Task: estimate the r²SCAN+rVV10 result for a 5-layer stack of WSe2 in AbA BcB CbC AcA CaC stacking (stacking written from the bottom layer up, anion sites capitalized).
Answer: Δz between the facing atomic planes of layers 1 and 2 (bottom layer = 1) 3.279 angstrom, Δz between the facing atomic planes of layers 2 and 3 (bottom layer = 1) 3.258 angstrom, Δz between the facing atomic planes of layers 3 and 4 (bottom layer = 1) 3.273 angstrom and Δz between the facing atomic planes of layers 4 and 5 (bottom layer = 1) 3.267 angstrom

Q: What does rev-vdW-DF2 give for the (110) TiSi2 surface (#70) (outer planes as cut: Ti2/Si2/Si2/Ti2 at depths of 0.0/0.7/1.4/2.1 Å, axes: 4.8 × 8.3 × 8.5 Å) (remark: not checked against measurements)?
A: The surface energy γ (at mid-range chemical potentials) is 2.77 J/m2, the surface energy γ (Si-poor limit) is 2.74 J/m2 and the surface energy γ (Si-rich limit) is 2.81 J/m2.

Q: What does PBE0-D3(BJ)//ωB97X-D3(BJ) give for the gas-phase ion-pair formation e⁻ + IrCp(thf) → Ir(thf)⁺ (rearranged) + Cp⁻ + e⁻ (thf: tetrahydrofuran) (remark: not checked against measurements; a ground state's spin is unsure)?
A: The thermodynamic threshold energy at 0 K is 6.91 eV.

Task: estimate the DD-r²SCAN result for Bi on Si's site in β-Si3N4 (P63/m) (net spin 0 μB at charge +1 and 1 μB at charge 0) (remark: one charge is never the lowest (negative U); such barriers missed their lab check, and real ones can be far lower).
Answer: classical h⁺ capture barrier (CCD curve crossing, q_initial = 0) 1.06 eV and activation barrier for capture of a hole at charge 0, Marcus model 0.82 eV